Crystal	Symmetry	Functional	Theoretical lowest direct band-gap energy E_dir [eV]
PtHfS3Se	Cm	hybrid DFT (HSE06)	1.371